DFT results

- Fe$_3$GaN [Cmcm]: DFT-r2SCAN atomic volume 10.9 A^3/atom
- CrAl$_3$ [I4/mmm], +2% uniaxial strain along [001]: DFT-PBEsol (remark: not the ground state) net magnetic moment μ 0.51 μB/atom
- MnRu$_5$Ga$_4$ [P4/mmm]: MACE-MPA-0 (machine-learned potential) minimum optical phonon frequency ω$_{min}$ at the Γ point (imaginary modes negative) 66.68 1/cm
- TiSn$_4$ [Cmmm]: DFT-r2SCAN computed band-gap energy 0.00 eV